Compound; Symmetry; System; Theory; Result
Tl2NpO2Cl4; C2/m; 237Np Mössbauer spectrum; r²SCAN; isomer shift against NpAl2 (Np) -44 mm/s
NpSr2KCl8; P2/m; recoil-free γ-ray resonance absorption by neptunium-237; r²SCAN; isomer shift against NpAl2 (Np) 31 mm/s
Cs2HgNpCl6; Pmmn; 237Np Mössbauer spectrum; r2SCAN+rVV10; isomer shift against NpAl2 (Np) -6 mm/s
NpRb12O7; R-3; recoil-free γ-ray resonance absorption by neptunium-237; r2SCAN+rVV10; isomer shift against NpAl2 (Np) -59 mm/s
NpCr2Li3S6; C2/m; recoil-free γ-ray resonance absorption by neptunium-237; r²SCAN; isomer shift against NpAl2 (Np) 14 mm/s
Np3PbNa2S8; R3m; recoil-free γ-ray resonance absorption by neptunium-237; r2SCAN+rVV10; isomer shift against NpAl2 (Np) -2 mm/s
Cs3Sr2NpSe6; C2/m; 237Np Mössbauer spectrum; r2SCAN+rVV10; isomer shift against NpAl2 (Np) -13 mm/s
NpK2Cl6; C2/m; recoil-free γ-ray resonance absorption by neptunium-237; r²SCAN; isomer shift against NpAl2 (Np) -6 mm/s
Ba2NpO10P2; C2/m; recoil-free γ-ray resonance absorption by neptunium-237; r²SCAN; isomer shift against NpAl2 (Np) -49 mm/s
NpHCl5; C2/c; recoil-free γ-ray resonance absorption by neptunium-237; r2SCAN+rVV10; isomer shift against NpAl2 (Np) -3 mm/s
NpSrBa2S6; P2_1/c; recoil-free γ-ray resonance absorption by neptunium-237; r2SCAN+rVV10; isomer shift against NpAl2 (Np) -37 mm/s
PuNpSr2O6; P2_1/c; recoil-free γ-ray resonance absorption by neptunium-237; r²SCAN; isomer shift against NpAl2 (Np) -11 mm/s
Np2NaCs3Te6; C2/m; recoil-free γ-ray resonance absorption by neptunium-237; r2SCAN+rVV10; isomer shift against NpAl2 (Np) 4 mm/s
TiNpCaO6; P-31c; recoil-free γ-ray resonance absorption by neptunium-237; r²SCAN; isomer shift against NpAl2 (Np) -60 mm/s
Np2Au3Al4Si2; Cmmm; 237Np Mössbauer spectrum; r²SCAN; isomer shift against NpAl2 (Np) 20 mm/s
HfNpSrO6; P-31c; recoil-free γ-ray resonance absorption by neptunium-237; r²SCAN; isomer shift against NpAl2 (Np) -60 mm/s
Cs3K2NpF9; P-3m1; 237Np Mössbauer spectrum; r²SCAN; isomer shift against NpAl2 (Np) -7 mm/s
NpMgK2O6; Fm-3m; recoil-free γ-ray resonance absorption by neptunium-237; r²SCAN; "isomer shift against NpAl2 (Np) -89 mm/s; quadrupole coupling (Np) 0.00 mm/s"
NpAgNa2Se4; P2/m; recoil-free γ-ray resonance absorption by neptunium-237; r²SCAN; isomer shift against NpAl2 (Np) -1 mm/s
NpYK2O6; Fm-3m; recoil-free γ-ray resonance absorption by neptunium-237; r²SCAN; "isomer shift against NpAl2 (Np) -84 mm/s; quadrupole coupling (Np) 0.00 mm/s"
V2NpO6; C2/m; recoil-free γ-ray resonance absorption by neptunium-237; r²SCAN; isomer shift against NpAl2 (Np) -7 mm/s
Cs2NpO2(SO4)2; P21/c; 237Np Mössbauer spectrum; r²SCAN; isomer shift against NpAl2 (Np) -46 mm/s
NpCuSr2O6; C2/m; recoil-free γ-ray resonance absorption by neptunium-237; r²SCAN; isomer shift against NpAl2 (Np) -61 mm/s
NpAuNa2O6; C2/m; recoil-free γ-ray resonance absorption by neptunium-237; r²SCAN; isomer shift against NpAl2 (Np) -79 mm/s
NpGaCaCl6; P-31c; recoil-free γ-ray resonance absorption by neptunium-237; r²SCAN; isomer shift against NpAl2 (Np) 30 mm/s
NpRu2Si2; I4/mmm; 237Np Mössbauer spectrum; r²SCAN; isomer shift against NpAl2 (Np) 8 mm/s
Tl2YNpCl8; P2/m; 237Np Mössbauer spectrum; r²SCAN; isomer shift against NpAl2 (Np) 31 mm/s
Np3SrK4O12; Im-3m; recoil-free γ-ray resonance absorption by neptunium-237; r²SCAN; isomer shift against NpAl2 (Np) -60 mm/s
TlNpO5C; P6_3/mmc; recoil-free γ-ray resonance absorption by neptunium-237; r²SCAN; isomer shift against NpAl2 (Np) -17 mm/s
Na3MnNp2N6; C2/m; 237Np Mössbauer spectrum; r²SCAN; isomer shift against NpAl2 (Np) -48 mm/s
NpCd2PbO6; R3; recoil-free γ-ray resonance absorption by neptunium-237; r²SCAN; isomer shift against NpAl2 (Np) -59 mm/s
V2NpK3S6; C2/m; recoil-free γ-ray resonance absorption by neptunium-237; r²SCAN; isomer shift against NpAl2 (Np) -1 mm/s